Computed values

[r2SCAN+rVV10] ZrO2 in the tetragonal P42/nmc phase with 6.25% zinc and 6.25% molybdenum substitution on the cation sublattice, zero external stress, random alloy modelled by one Zr28Zn2Mo2O64 SQS (remark: the tetragonal cell is distorted, and is tetragonal only on average): mean qB(Zn) = 1.40 e, mean qB(Zr) = 2.69 e, mean qB(Mo) = 2.82 e, mean qB(O) = -1.31 e
[r2SCAN+rVV10] wurtzite-type ZnO containing Sn at 2.08% of cation sites and charge-balancing cation vacancies at 2.08% of cation sites, zero external stress, random alloy modelled by one Zn46SnO48 SQS: mean qB(Zn) = 1.29 e, mean qB(Sn) = 2.44 e, mean qB(O) = -1.29 e
[r2SCAN+rVV10] Zn0.67Mg0.33O in the NaCl (B1) structure with 12.5% indium on the metal sites and compensating metal vacancies on 6.25% of them, zero external stress, random alloy modelled by one Zn23Mg16In6O48 SQS: mean qB(Zn) = 1.32 e, mean qB(Mg) = 1.75 e, mean qB(In) = 1.91 e, mean qB(O) = -1.45 e
[r2SCAN+rVV10] polar orthorhombic (Pca21) Hf0.5Zr0.5O2 with Zn on 3.12% of the cation sites and compensating vacancies on 1.56% of the O sites, (111)-oriented film at +2% biaxial strain, single Zr16Hf15ZnO63 special quasirandom structure: mean qB(Zn) = 1.36 e, mean qB(Hf) = 2.73 e, mean qB(Zr) = 2.69 e, mean qB(O) = -1.36 e
[r2SCAN+rVV10] Na-Y codoped zincblende ZnO with 16.7% and 16.7% of the cations replaced, respectively, zero external stress, random alloy modelled by one Zn32Na8Y8O48 SQS: mean qB(Zn) = 1.26 e, mean qB(Y) = 2.14 e, mean qB(Na) = 0.85 e, mean qB(O) = -1.34 e
[r2SCAN+rVV10] Li-B codoped zincblende ZnO with 4.17% and 4.17% of the cations replaced, respectively, zero external stress, random alloy modelled by one Zn44Li2B2O48 SQS: mean qB(Zn) = 1.28 e, mean qB(B) = 2.42 e, mean qB(Li) = 0.89 e, mean qB(O) = -1.31 e